formula & space group & case & functional & calculated band-gap energy [eV] & observed \\
\hline
Si$_{5}$GeP$_{8}$ & #6 & - & PBE+D3 & 0.00 & - \\
19H-SiC & P3m1 & +4.5% uniaxial strain along [0001] & HSE06@PBE & 2.71 & unstrained SiC (hexagonal, P63mc): band gap = 2.86 eV (single crystal) \\
H$_{2}$ZnSiO$_{4}$ & #6 & - & r2SCAN+D3(BJ) & 4.03 & - \\
Ba2LaNbO6 & C2/m & - & GW (G0W0 from PBE) & 4.50 & - \\